When tetragonal LaInScAlO6 (I-4, No. 82) is calculated with DFT (PBEsol), the density is 6.148 g/cm³, the mean distance to the nearest neighbour is 1.999 Å, the lattice constant a is 5.440 Å, the lattice constant c is 7.697 Å and the mean distance from the In site to its 8 nearest neighbours is 2.469 Å. We ran DFT (PBEsol) on monoclinic VTaGe2Si2 (C2, No. 5) and found that its density of states within about 0.2 eV of the Fermi level is 0.480 states/eV per atom. When tetragonal Sb2CoNiO6 (P4mm, No. 99) is calculated with DFT (PBEsol), the calculated band gap is 0.00 eV. We ran PET-OMat-S (machine-learned potential) on orthorhombic TiTa2NbC4 (titanium tantalum niobium carbide) (Cmmm, No. 65) ([100], [001] shear strain component = +2.25%) and found that its energy relative to the unstrained cell is 4.106 meV/atom and its shear stress is 5.296 GPa.